Simulation summary

crystal  case  theory  remark  initial-state chemical shift of the O 1s binding energy from its mean in the defect-free film [eV]  ΔE<sub>B</sub>(O 1s, initial state) with respect to the same site in the defect-free cell [eV]
low-density a-InGaZnO<sub>4</sub> (ρ = 4.75 g/cm³)  O atom (bonded to 1 In, 1 Ga and 1 Zn; 3.02 Å from the defect) at interstitial H (charge -1; as H on metal; nearest metals Zn at 1.6 Å, In at 2.1 Å, Zn at 2.1 Å, Ga at 3.0 Å and In at 3.2 Å)  r2SCAN  not checked against measurements; a learned potential made the glass; usually not the lowest form at this charge; without the cell's charged background, about 0.2 eV higher per unit of positive charge; with the core hole its sign may differ  -0.27  -0.13